First-principles data

Compound	Case	Theory	Remark	Result
O-vacancy center near the dielectric/semiconductor interface of HfO2/SiO2/s-Si0.75Ge0.25(001) (strained to Si)	0.7 Å into the amorphous SiO2 from interface 1, the upper (001) face of Si0.75Ge0.25 against SiO2, total charge 0, reaction: Si-Si + HF → Si-F + H-Si	HSE06 hybrid DFT	one path at one site in one model; not checked against measurements	energy of the initial state relative to the neutral site alone and HF in the gas -0.16 eV; energy of the transition state relative to the neutral site alone and HF in the gas 1.09 eV
a regular C-O bond near the interface of SiO2 on 4H-SiC(1-100)	0.4 Å into the amorphous SiO2 from interface 1, total charge 0, reaction: C-O + HF → C-F + H-O	r2SCAN+rVV10	one path at one site in one model; may include a change elsewhere in the stack; not checked against measurements	energy of the initial state relative to the neutral site alone and HF in the gas -0.41 eV; energy of the transition state relative to the neutral site alone and HF in the gas 1.46 eV; energy of the final state relative to the neutral site alone and HF in the gas 0.71 eV